Calculations on the A-site-ordered perovskite BiCu₃Fe₄O₁₂(211) surface with r²SCAN+U (remark: may be polar) yield a surface energy of 1.31 J/m^2.
Calculations on monoclinic Mg₈GeSi₃O₁₆ (Pm) with r²SCAN yield a volumetric mass density of 3.44 g/cm^3, an energy relative to competing phases of 7 meV per atom and a cohesive energy of the solid of 5.70 eV atom⁻¹.